Computed values

compound  symmetry  system  method  surface energy [J m-2]
In24GaAl7N32  No. 1  (0 0 1) surface plane  r²SCAN  1.55
Sc2GeN  No. 194  (10-10) surface plane  r²SCAN  1.26